Computed values

PBEsol run on CaCu5-type Cu5La (remark: not checked against measurements) finished: Fermi surface area summed over both spins = 30.0 Å⁻², mean Fermi velocity = 5.16 ×10⁵ m/s, density of states at the Fermi level = 0.628 states/(eV atom)